Compound & Space group & Case & Theory & Result \\
\hline
Sr2ZrTiO6 & I4/m & at 2 GPa & GGA-PBE & relative change in volume ΔV/V$_0$ -1.251 % \\
manganese chloride (MnCl$_2$) & C2/m & (001) plane strained biaxially by -3% & GGA-PBEsol & net spin moment 0.00 μB per atom \\